crystal, system, functional, remark, result
the first transition state in the aqueous cleavage of the In-As bond of In(OH)2(H2O)-AsH2 (a cluster model of InAs) by water, "6 further explicit waters, in pure water, hydrolysis; at this point: 2 H transfers", ωB97M-V/SMD//B3LYP-D4, -, In(central)–As(leaving) Wiberg index 0.77; IAO net charge q(In) of the central atom 1.40 e; IAO partial charge of the leaving arsenic atom 0.10 e
(2×1) reconstruction of clean Si(001), "band of the scissor of AsH2 bonded to Si (one mode per cell) at the reacting site after the step AsH3(g) → AsH2* + H* (at the two atoms of one dimer (bare Si and bare Ge)), 2.4 nm² cell", r2SCAN+rVV10, not checked against measurements; the product may have lower forms, "integrated IR absorption intensity per cell, polarised along the surface normal 0.5 km/mol"